According to HSE06 on r2SCAN geometries, an O atom (bonded to 2 In and 1 Ga at 1.89 to 2.19 Å) in amorphous phase of InGaZnO₄ (270 K/ps quench) (sample 4, generated by quenching, no defect introduced) (remark: such values missed their lab check; a learned potential made the glass) has a quadrupole coupling C_Q of ¹⁷O of 5.10 MHz.